First-principles data

At the PET-OMat-S (machine-learned potential) level, thortveitite-type In2Ge2O7 [C2/m] shows a lowest zone-centre optic mode frequency (negative when imaginary) of 22.37 cm^-1.

At the rigid-ion Morse (force field) level, ordered Sn0.5Si0.5O2 [P321] shows a lowest zone-centre optic mode frequency (negative when imaginary) of -49.24 cm^-1.

According to SevenNet-0 (machine-learned potential), Mn2RhCo [Fm-3m] has a lowest zone-centre optic mode frequency (negative when imaginary) of 114.5 cm^-1.

According to GGA-PBEsol, TaRhCu2 [P4/mmm] has a lowest zone-centre optic mode frequency (negative when imaginary) of 127.0 cm^-1.